With vdW-DF3-opt2, we obtain for filled skutterudite Fe₄LaSb₁₂ a C33 of 199 GPa, a C44 of 47.2 GPa and a C66 of 47.2 GPa.